4H-SiC [P63mc], Si on C's site, 4H polytype, charge +1, spin 1/2, on the quasi-cubic site of C, about C1 symmetry, nucleus: C with 4 Si at 1.87 to 1.91 Å, 3.11 Å from the atom with the most spin, mean of 2 alike | DD-PBE0 on HSE06 geometries | ¹³C isotropic hyperfine parameter a_iso: 13.6 MHz | dipolar part of the ¹³C hyperfine interaction, (A∥ − A_iso)/2: 11.7 MHz | Voronoi atomic spin population ρ: 0.106 electrons
gas-phase reaction Cu(P(CH3)3)Cp → CuCp + P(CH3)3 | PBE0-D3(BJ) (remark: not checked against measurements) | heat of reaction, ΔH, at 298 K: 221.8 kJ mol⁻¹ | ΔS_rxn (298 K, 1 bar): 166 J/(mol K)
amorphous Al2O3 with 7.2 OH per nm², MoO2Cl2 adsorbed on a full inhibitor layer of bis(dimethylamino)dimethylsilane (bound by SiMe2(NMe2)2 + H* → SiC4H12N* + C2H7N; 1.8 per nm²), 1.11 nm² cell | rev-vdW-DF2//r2SCAN+rVV10 (remark: not checked against measurements; includes a rearrangement of the surface; one patch of a glass that a learned potential made; the slab has a lower form) | molecular adsorption energy, E(surface + molecule) − E(surface) − E(molecule): -1.20 eV
clean Ru(0001), ordered monolayer of the phosphonic acid C2H7O3P (R-PO(OH)2 → RPO3H* + ½ H2, R = ethyl), grafting density 3.17 molecules/nm², 1 per simulation cell | rev-vdW-DF2 (remark: not checked against measurements) | SAM formation energy per molecule vs the unfunctionalized surface and gas-phase precursor (negative if exothermic): -2.14 eV | SAM formation energy per area vs the unfunctionalized surface and gas-phase precursor (favorable when negative): -6.8 eV/nm² | work function of the surface without the monolayer: 5.35 eV
hydrogen-terminated (100) surface of Si₀.₅Ge₀.₅ in the 2×1 reconstruction, each dimer atom singly capped, following adsorption of 0.8 oxygen atoms per square nanometer, cell area 1.23 nm² | rev-vdW-DF2//r2SCAN+rVV10 (remark: a rebuilt layer, which a real surface needn't reach; one random arrangement of the alloy; r2SCAN+rVV10 missed its lab check on level shifts) | vacuum-level shift ΔE_vac from the unmodified surface, with the slab-interior potential as reference: 0.04 eV
the reaction SiH2I* → SiHI* + H* on Mo(110) | harmonic transition-state theory on RPBE//rev-vdW-DF2 | log10 of the forward rate constant in s⁻¹ at 200 °C: 12.8 | log10 of the forward rate constant in s⁻¹ at 300 °C: 12.9 | log10 of the forward rate constant in s⁻¹ at 400 °C: 13.0 | common logarithm of the rate constant of the back reaction in s⁻¹ per site, at 300 °C and unit coverages: 8.2
quartz (SiO₂) [P3₂21], vanadium diffusing interstitially, path: the lowest for long-range travel along one line, charge +2 | DFT-HSE06 (remark: the supercell may bias an open shell's anisotropy; not checked against measurements) | minimum eigenvalue of ΔP_ij = P_ij(saddle) − ⟨P_ij(ground state)⟩, averaged over orientations, P being the elastic dipole tensor (positive for expansion): -3.1 eV | intermediate principal component of the activation elastic dipole, saddle point minus orientation-averaged ground state (positive if it expands the crystal): 1.5 eV | maximum eigenvalue of the elastic dipole difference P_saddle − ⟨P_gs⟩, with ⟨ ⟩ the average over orientations (positive = expansive): 3.4 eV
interstitial H in amorphous InGaZnO4 of low density (4.75 g/cm³), charge -1, as a hydroxyl whose O is bonded to In at 2.24 Å, In at 2.25 Å, In at 2.26 Å, with the next O 2.17 Å from H | DFT-r2SCAN (remark: a learned potential made the glass; this method's wavenumbers just missed their lab check) | harmonic O-H stretching frequency: 3561 1/cm | interatomic distance of the O–H bond: 0.976 Å | Bader net charge on hydrogen: 0.62 e
B20 CoSi [P213], Ge on Co's site | DFT-r2SCAN (remark: not checked against measurements) | lowest eigenvalue of the elastic dipole tensor (positive for lattice expansion): 11.8 eV | intermediate eigenvalue of the elastic dipole tensor (positive for lattice expansion): 11.8 eV | largest principal value of the elastic dipole tensor (positive for lattice expansion): 15.4 eV
an adlayer of SiCl on Si-terminated Mo3Si(110), 1.35 nm² cell | r2SCAN+rVV10//rev-vdW-DF2 (remark: not checked against measurements) | adlayer energy of formation normalized per adsorbate, 0.7 adsorbates per nm², reference gases SiH₄, HCl and H₂: -1.52 eV | adlayer energy of formation normalized per adsorbate, 3.0 adsorbates per nm², reference gases SiH₄, HCl and H₂: -1.63 eV | adlayer energy of formation normalized per adsorbate, 4.4 adsorbates per nm², reference gases SiH₄, HCl and H₂: -1.57 eV | adlayer energy of formation normalized per adsorbate, 5.9 adsorbates per nm², reference gases SiH₄, HCl and H₂: -1.50 eV | adlayer energy of formation normalized per adsorbate, 7.4 adsorbates per nm², reference gases SiH₄, HCl and H₂: -1.43 eV | adlayer energy of formation normalized per adsorbate, 8.9 adsorbates per nm², reference gases SiH₄, HCl and H₂: -1.29 eV
clean Ir(111), O atom (in C4O4W; bonded to C; O-C 1.18 Å) of reacted W(CO)6 (split into C4O4W (on Ir) and 2 × CO (on Ir)), adsorbed at an areal density of 0.98/nm² | r2SCAN+rVV10 (remark: other products may be lower) | height along the surface normal, measured from the adsorbate-free slab's topmost heavy atom: 2.9 Å
Co/Si-terminated CoSi₂(110) with one outermost Co atom replaced by C | r2SCAN+rVV10 on rescaled rev-vdW-DF2 geometries (remark: the same calculation in rev-vdW-DF2 missed its lab check on pure metals) | substitutional defect formation energy E_f (μ_C from gas-phase CH₄ minus 2 H₂, μ_Co from the ferromagnetic elemental solid): 3.16 eV | impurity segregation energy, E(this site) − E(same site type 3.8 Å deep): -1.12 eV